1. WSe<sub>2</sub> (tungsten diselenide), struck Se lattice atom, 2H polytype (3 W neighbours), 150-atom box at 0 K on the r2SCAN+rVV10 lattice, knock-on aimed ~3° off one bond, into its partner, 3° from head-on at a bonded neighbour, 46° from the c axis, clearing the W atom 2.5 Å ahead by 0.1 Å, single 35.7 eV knock-on run: RPBE on r²SCAN geometries (remark: not checked against measurements) potential energy over the perfect crystal's (at the trajectory's highest frame) 25.71 eV
2. InGaZnO<sub>4</sub> (IGZO), struck O lattice atom, layered, Ga/Zn ordering, b < a < c, PKA with 1 Ga and 3 In nearest neighbours, 182 atoms at 0 K, fired in the [1 -0.25 -0.31] direction, 65° from the closest bond, track passing 0.7 Å from the O atom 4.5 Å ahead, one simulation of a 13.1 eV kick: r²SCAN molecular dynamics (remark: may be off, as a trajectory didn't conserve energy well; may depend on the k-points and the cell's size) potential energy over the perfect crystal's (at 28.23 fs) 9.21 eV, potential energy over the perfect crystal's (at 42.92 fs) 9.69 eV, potential energy over the perfect crystal's (at 63.68 fs) 9.30 eV, potential energy over the perfect crystal's (at 92.76 fs) 9.98 eV, potential energy over the perfect crystal's (at 139.69 fs) 9.60 eV, potential energy over the perfect crystal's (at 207.63 fs) 8.80 eV
3. BN (boron nitride) in F-43m, struck N lattice atom, 184-atom simulation box at 0 K, one trajectory at recoil energy 35.7 eV, 4 bonded B neighbours, knock-on along [-0.2 -1 -0.57] at 29° to the direction towards one of them, B atom 1.4 Å forward along the recoil axis and 0.8 Å off it: r²SCAN molecular dynamics potential energy over the perfect crystal's (at 26.31 fs) 29.43 eV, potential energy over the perfect crystal's (at 39.61 fs) 25.48 eV, potential energy over the perfect crystal's (at 59.68 fs) 23.67 eV, potential energy over the perfect crystal's (at 88.36 fs) 22.73 eV, potential energy over the perfect crystal's (at 130.5 fs) 22.30 eV
4. MoS<sub>2</sub> (molybdenum disulfide), struck S lattice atom, 2H, bonded to 3 Mo, 150-atom periodic cell, 0 K, lattice optimised with r2SCAN+rVV10, four-index PKA direction [-1 0.04 0.96 0.42], 4° from the closest bond, path 0.2 Å from the Mo atom lying 2.4 Å ahead, E<sub>R</sub> = 24.8 eV (single run): PBEsol on r²SCAN geometries (remark: not checked against measurements) potential energy over the perfect crystal's (at the trajectory's highest frame) 18.25 eV
5. SiC (silicon carbide) in P6<sub>3</sub>mc, struck C lattice atom, 4H polytype, single trajectory of a 97.2 eV PKA on one of the inequivalent sites, coordinated by 4 Si, 192-atom supercell at 0 K, recoil direction about 3° from [0001] and 68° from the direction to a bonded neighbor, impact parameter 0.2 Å with the Si atom 3.1 Å ahead: HSE06 on r²SCAN geometries (remark: not checked against measurements) potential energy over the perfect crystal's (at the trajectory's highest frame) 75.52 eV
6. GaP in F-43m, recoiling P atom, bonded to 4 Ga, 144-atom cell at 0 K, kicked along [0.17 -1 0.01], 48° from pointing at a bonded neighbour, on a line that passes 1.6 Å from the Ga atom 4.2 Å ahead, one trajectory after a recoil of 17.2 eV: PBEsol on r²SCAN geometries (remark: not checked against measurements) potential energy over the perfect crystal's (at the trajectory's highest frame) 11.71 eV
7. AlSb (aluminum antimonide) in F-43m, struck Al lattice atom, E<sub>recoil</sub> = 9.95 eV, single run, T = 0 K, N = 144 atoms, CN = 4 (Sb), PKA direction [-1 1 0.2], 43° off the PKA→Sb bond vector, impact parameter b = 0.6 Å to Al 4.3 Å ahead: r²SCAN molecular dynamics potential energy over the perfect crystal's (at 408.7 fs) 6.53 eV, potential energy over the perfect crystal's (at 608.36 fs) 6.98 eV
8. AlAs (aluminum arsenide) in F-43m, struck Al lattice atom, E<sub>recoil</sub> = 10.9 eV, single run, T = 0 K, N = 144 atoms, CN = 4 (As), PKA direction [-1 1 0.2], 43° off the PKA→As bond vector, impact parameter b = 0.6 Å to Al 4.0 Å ahead: r²SCAN molecular dynamics potential energy over the perfect crystal's (at 3.84 fs) 0.52 eV, potential energy over the perfect crystal's (at 5.15 fs) 0.91 eV, potential energy over the perfect crystal's (at 7.84 fs) 1.94 eV, potential energy over the perfect crystal's (at 10.71 fs) 3.06 eV, potential energy over the perfect crystal's (at 17.05 fs) 3.78 eV, potential energy over the perfect crystal's (at 23.72 fs) 3.58 eV
9. AlF<sub>3</sub> (aluminum fluoride), struck F lattice atom, α-AlF<sub>3</sub>, 2 Al neighbours, 176-atom supercell at 0 K, PKA direction ≈3° from [11-20], 39° from the closest bond direction, impact parameter 0.2 Å with the F atom 4.8 Å ahead, single trajectory at E<sub>PKA</sub> = 22.6 eV: RPBE on r²SCAN geometries (remark: not checked against measurements) potential energy over the perfect crystal's (at the trajectory's highest frame) 17.85 eV
10. GaSb (gallium antimonide) in F-43m, struck Sb lattice atom, 144-atom simulation box at 0 K, one trajectory at recoil energy 15.7 eV, 4 bonded Ga neighbours, knock-on along [0.17 -1 0.01] at 48° to the direction towards one of them, Ga atom 4.8 Å forward along the recoil axis and 1.8 Å off it: HSE06 on r²SCAN geometries (remark: not checked against measurements) potential energy over the perfect crystal's (at the trajectory's highest frame) 13.68 eV
11. Sb<sub>2</sub>Te<sub>3</sub> (antimony telluride), struck Te lattice atom, quintuple-layer tetradymite, 6 bonded Sb, 140 atoms at 0 K with the r2SCAN+rVV10 lattice, PKA direction roughly 3° from [10-10], 36° from pointing at a bonded neighbour, its line passing 1.9 Å from the Sb atom 2.6 Å ahead, a single 10.9 eV recoil event: HSE06 on r²SCAN geometries (remark: not checked against measurements) potential energy over the perfect crystal's (at the trajectory's highest frame) 8.01 eV
12. Si<sub>2</sub>N<sub>2</sub>O (disilicon dinitride oxide), struck Si lattice atom, sinoite structure with axes ordered c < b < a, struck atom with 3 N and 1 O neighbours, 200-atom supercell at 0 K, kicked along [-0.25 0.69 1], 46° from pointing at a bonded neighbour, on a path that misses the O atom 3.3 Å ahead by 0.5 Å, one trajectory after a 46.9 eV recoil: PBEsol on r²SCAN geometries (remark: not checked against measurements) potential energy over the perfect crystal's (at the trajectory's highest frame) 32.81 eV
13. GaN (gallium nitride) in P6<sub>3</sub>mc, struck N lattice atom, wurtzite, PKA bonded to 4 Ga, 192-atom supercell at 0 K, recoil direction [0.11 0.08 -0.19 -1], 10° from the direction to a bonded neighbor, impact parameter 0.3 Å with the Ga atom 1.9 Å ahead, single trajectory at a PKA energy of 32.6 eV: r²SCAN molecular dynamics potential energy over the perfect crystal's (at 26.51 fs) 14.81 eV, potential energy over the perfect crystal's (at 39.06 fs) 21.16 eV, potential energy over the perfect crystal's (at 59.01 fs) 19.27 eV, potential energy over the perfect crystal's (at 88.12 fs) 24.90 eV, potential energy over the perfect crystal's (at 129.72 fs) 19.71 eV, potential energy over the perfect crystal's (at 196.61 fs) 17.90 eV